DFT-r2SCAN gives MnAlGe (Pnma) (on the lattice of MnAlSi) a calculated direct band gap of 0.983 eV.

LC-ωPBE+SOC gives InAlAsSb (No. 17) a cell volume per atom of 27.3 Å3/atom.

HISS predicts that In2S3 (Fddd) has a calculated Eg of 2.22 eV. Measurements on In2S3 (β, I41/amd) find a band gap of 2.1 eV (indirect).

DFT-r2SCAN gives NiHfN2 (I41/amd) (remark: not the ground state; doubtful) a softest optical mode frequency at q = 0 (negative if unstable) of 123.0 cm^-1.

DFT-PBEsol gives CdMg₃ZnS₂Te₃ (No. 8) (remark: doubtful) a static εr of 9.3.

GAM predicts that Li₃PO₄ (No. 121) has a static εr of 5.9.

DFT-HSE06 gives BaZnH₂O₂At₂ (No. 8) a softest optical mode frequency at q = 0 (negative if unstable) of -145.1 cm^-1.

DFT-PBEsol gives TiTaAgAl₅ (No. 123) a softest optical mode frequency at q = 0 (negative if unstable) of 51.13 cm^-1.

DFT-r2SCAN gives Pt₃Pd₅ (No. 166) (in the Pt₃Ag₅ lattice) a phonon resistivity ρph perpendicular to c at T = 300 K of 19.17 μΩ·cm, a phonon-induced electrical resistivity in the c direction at 300 K of 22.16 μΩ·cm, an EPC constant λ of 0.578 and an electron mean free path at 300 K of 3.813 nm.

DFT-PBEsol predicts that Mn₂Ga₂Ge (No. 164) has a D(E) averaged from about 0.2 eV below to about 0.2 eV above EF of 0.617 states/eV per atom, a spin polarization ratio near the Fermi energy of 32.83 %, a GH of 61.21 GPa, a polycrystalline Young's modulus (Hill) of 157.4 GPa, an elastic stiffness c11 of 210.3 GPa and an elastic stiffness c12 of 112.2 GPa.

DFT-r2SCAN gives Cd₃Hg₃S₂Se₄ (No. 156) a density of 6.513 g/cm3, a nearest-neighbor distance averaged over all atoms of 2.610 Å, a cell parameter a of 4.296 Å, a lattice constant c of 21.04 Å and a mean Hg-site bond distance (CN = 4) of 2.639 Å.

SevenNet-0 (machine-learned potential) gives Zr₃Rh (No. 223) a GH of 10.02 GPa, a polycrystalline Young's modulus (Hill) of 29.24 GPa, an elastic stiffness c11 of 136.2 GPa, an elastic stiffness c12 of 110.5 GPa, an elastic stiffness c44 of 8.48 GPa and a Hill-averaged Poisson ratio of 0.459.

PET-OMat-S (machine-learned potential) predicts that InGa₃BSb₅ (No. 160) has a GH of 24.67 GPa, a polycrystalline Young's modulus (Hill) of 63.05 GPa, an elastic stiffness c11 of 79.88 GPa, an elastic stiffness c12 of 30.06 GPa, an elastic stiffness c13 of 26.80 GPa and an elastic stiffness c33 of 100.0 GPa.

DD-PBE0 predicts that NaAgPtF6 (P312) has a calculated direct band gap of 6.115 eV.

DFT-PBEsol gives TaAgPtNi (No. 119) a bulk resistivity at room temperature of 58.4 μΩ·cm.

DFT-PBEsol gives GaVO₄ (No. 82) (remark: doubtful: two programs disagree under PBEsol) a harmonic mean of the directional hole effective masses of 4.448 m₀.